DFT-r2SCAN predicts that hafnium vanadium silicide (Hf3VSi4) (Pmmm) has a volume of 16 Å^3/atom. LDA (VWN) gives Mg2ZrIn intermetallic (P4/mmm) a N(E) within ~0.2 eV of EF of 0.609 states/eV per atom. DFT-HSE06 gives GaAlAsSb (Pmm2) (remark: doubtful: it includes the strain energy of another functional's geometry) an E_f of -0.4 eV per atom. vdW-DF-cx predicts that AuAgCu2 (P4/mmm) has a volume of 14 Å^3/atom.